Simulation summary

Task: estimate the r²SCAN result for Ni3Pt (C2/m).
Answer: real part ε1 of the complex permittivity for 633 nm light -14 and ε″(633 nm) 24

Q: What does r²SCAN give for NbPd₉Zn₂ (P4/mmm)?
A: The average Bader volume per Nb atom is 12.4 Å^3, the average Bader volume per Pd atom is 15.8 Å^3 and the average Bader volume per Zn atom is 11.5 Å^3.

Q: What does r²SCAN give for La₂Ir₄AsP₃ (P-4m2)?
A: The bulk modulus K is 182 GPa.

Q: What does r2SCAN+rVV10 give for Sm₃TiSb₅ (P6₃/mcm)?
A: The Fermi-level density of states g(EF) in the presence of SOC is 0.28 per eV per atom.

Q: What does r²SCAN give for LaRuPdGe₂ (I-4m2)?
A: The intensity reflection coefficient at 450 nm is 39 %, the intensity reflection coefficient at 550 nm is 44 %, the intensity reflection coefficient at 633 nm is 53 % and the intensity reflection coefficient at 650 nm is 54 %.

Task: estimate the r²SCAN result for Gd5Ge3C (P63/mcm).
Answer: centre of gravity of the occupied Ge 4p states with respect to the Fermi energy -1.60 eV, carbon 2p occupation number per atom 3.2 and centre of gravity of the occupied C 2p states with respect to the Fermi energy -1.56 eV

Task: estimate the r²SCAN result for La2CoAgC (P4/mmm).
Answer: imaginary dielectric function ε2 (interband only) at 0.5 eV 71, imaginary dielectric function ε2 (interband only) at 0.75 eV 27, imaginary dielectric function ε2 (interband only) at 1 eV 20, imaginary dielectric function ε2 (interband only) at 1.25 eV 23, imaginary dielectric function ε2 (interband only) at 1.5 eV 20 and imaginary dielectric function ε2 (interband only) at 2 eV 17

Task: estimate the r²SCAN result for HfRhAl (Pnma).
Answer: average Hf Bader charge 1.57 e, average Rh Bader charge -2.97 e and average Al Bader charge 1.41 e

Q: What does HSE give for C₂H₄CdCl₂N₄ (P2₁/c)?
A: The calculated smallest valence-to-conduction band separation at the same k-point is 5.72 eV and the calculated energy gap including spin-orbit interaction is 5.68 eV.

Task: estimate the r²SCAN result for ScCoRhGa (F-43m).
Answer: NN Co–Ga separation 2.64 angstrom, NN Sc–Co separation 2.64 angstrom and NN Sc–Rh separation 2.64 angstrom

Q: What does r²SCAN give for La₂RuGa₁₂ (P4/nbm)?
A: The main component Vzz of the EFG tensor at La is 3.34 ×10²¹ V/m², the ηQ(La) is 0.25, the La quadrupolar coupling magnitude is 16.6 MHz and the highest-frequency La NQR line is 3.54 MHz.

Task: estimate the HSE result for Ba₂AlO₃F (P4/nmm).
Answer: calculated band gap 4.45 eV

Q: What does r²SCAN give for YZr₃Zn₄ (R-3m)?
A: The imaginary dielectric function ε2 (interband only) at 3 eV is 14 and the imaginary dielectric function ε2 (interband only) at 5 eV is 6.5.

Task: estimate the r2SCAN+rVV10 result for Zn₄MnSe₅ (I-4).
Answer: stiffness coefficient c11 92.6 GPa, stiffness coefficient c12 47.7 GPa, stiffness coefficient c13 54.7 GPa, stiffness coefficient c33 86.1 GPa, stiffness coefficient c44 35.3 GPa and stiffness coefficient c66 28.3 GPa

Task: estimate the r2SCAN+rVV10 result for Tl₂AgCaCl₅ (Cmc2₁).
Answer: mean energy of the filled chlorine 3p states measured from the valence band edge -2.38 eV

Q: What does r2SCAN+rVV10 give for C₁₂H₁₆O₃ (P-1)?
A: The effective mass of holes at 10° to the a-axis is 16 m_0 and the mh* (13° from b) is 27 m_0.